{"formula": "α-cristobalite SiO2(101) with 4.9 single silanols per nm²", "case": "band of the O-H stretch of hydrogen-bonded OH bonded to Si (the lower in wavenumber of 2 such; one mode per cell) at the reacting site after the step O-H* + SiMe3(OMe) → O-SiMe2(OMe)* + CH4, 1.6 nm² cell", "xc": "PBEsol", "remark": "the product may have lower forms", "average interatomic distance in the bonds that stretch [angstrom]": 0.998}
{"formula": "β-Si3N4(0001) with 6.0 NH2 and 6.0 NH per nm²", "case": "band of the Si-N stretch of NH2 bonded to Hf and Si (the higher in wavenumber of 2 such; one mode per cell) at the reacting site after the step N-H* + N-Hf(NH2)3* → (N)2Hf(NH2)2* + NH3 (earlier: HfCl4 binds at N-H and loses Cl as HCl, then NH3 replaces the grafted group's Cl with NH2, releasing HCl (three times)), 1.5 nm² cell", "xc": "PBEsol", "remark": "the product may have lower forms", "average interatomic distance in the bonds that stretch [angstrom]": 1.757}